DFT results

When an In atom (with a share of the trapped electrons; neighbours O at 2.18, 2.20, 2.27 and 2.34 Å; nearest metal Zn at 2.80 Å; 4.44 Å from the defect) at interstitial H (charge -1; as a hydroxyl; nearest metals Zn at 2.3 Å, Zn at 2.3 Å, Zn at 2.5 Å, Zn at 2.6 Å and Zn at 2.8 Å) in amorphous In-Ga-Zn oxide (In:Ga:Zn = 2:1:3) is calculated with r²SCAN (remark: a learned potential made the glass; metals trap two of the electrons, and in HSE06 such forms are almost never as stable as charge +1; includes a lasting rearrangement of the glass), the defect-induced increase in the s-electron population of the atom's sphere is 0.14.
We ran transition-state theory on r2SCAN+rVV10 on the reaction O-H* + MgCp2 → O-Mg(C5H5)* + CpH (first ligand exchange) on hydroxylated anatase TiO2(001), with 4.7 terminal OH per nm² (1.28 nm² cell) (remark: this method missed its lab check on barriers; a structure isn't fully relaxed; charge probably enters the slab's conduction band, so it's sensitive to the k-mesh and method) and found that its common logarithm of the rate constant in s⁻¹ for the adsorbed reactant to cross the barrier at 100 °C is 8.7, its common logarithm of the rate constant in s⁻¹ for the adsorbed reactant to cross the barrier at 200 °C is 9.6, its common logarithm of the rate constant in s⁻¹ for the adsorbed reactant to cross the barrier at 300 °C is 10.2 and its common logarithm of the rate constant in s⁻¹ for the adsorbed reactant to cross the barrier at 400 °C is 10.7.
When O diffusion along the Σ11 [1-10] symmetric tilt boundary with a (113) boundary plane in fcc Al is calculated with RPBE (remark: the same calculation in r2SCAN missed its lab check), the segregation energy relative to the most stable site in bulk Al (negative = favourable) is -0.09 eV.
When substitutional Pt paired with substitutional Sn in Si (charge +1, spin 1/2, about Cs symmetry, nucleus: Si with 4 Si at 2.34 to 2.36 Å, 6.14 Å from the atom with the most spin, mean of 2 alike) is calculated with HSE (remark: the isotropic part lacks core polarization), the ²⁹Si isotropic hyperfine coupling constant is -19.9 MHz and the anisotropic ²⁹Si hyperfine constant b (A∥ = a + 2b) is -5.25 MHz.
We ran harmonic transition-state theory on r2SCAN+rVV10//rev-vdW-DF2 on the reaction AlH(N(CH3)2)* → Al(N(CH3)2)* + H* on Al/Cu-terminated θ-CuAl2(101) (remark: the same calculation in rev-vdW-DF2 missed its lab check on barriers) and found that its log10 k_fwd (s⁻¹) at 200 °C is 7.1, its log10 k_fwd (s⁻¹) at 300 °C is 8.2, its log10 k_fwd (s⁻¹) at 400 °C is 8.9 and its log10(k_rev/s⁻¹) at 300 °C, per site at unit coverages is 6.2.
When F at a vacancy of Ni near Ni on Al's site in Ni2Al3 (space group P-3m1) (replacing one 2d Al atom) is calculated with PBEsol + defect scattering theory (remark: not checked against measurements; another form has nearly the same energy), the Δρ0,avg/c in the dilute limit is 35.0 μΩ cm per at.%.
We ran r²SCAN on As incorporated on the N sublattice paired with B incorporated on the Ga sublattice in GaN (charge +4, C1 symmetry, local vibrational mode: the 4th highest of 5 found about its light atoms, in a phonon gap) (remark: further local modes may be missing) and found that its fractional contribution to the kinetic energy of the mode from one nitrogen atom located 1.47 Å from the defect boron is 0.47, its kinetic energy distribution (KED) fraction for the B atom in the defect is 0.30, its fractional contribution to the kinetic energy of the mode from one nitrogen atom located 1.44 Å from the defect boron is 0.04 and its tilt of the defect B atom's oscillation direction away from the c-axis is 78 degrees.
When Hf(CH3O)(MeCp) adsorbed on Si-terminated HfSi(210) (axes b < c < a) is calculated with r2SCAN+rVV10//rev-vdW-DF2 (remark: the same calculation in rev-vdW-DF2 missed its lab check), the formation energy w.r.t. Hf(s) + CH4(g) + H2O(g) + H2(g) is 4.06 eV.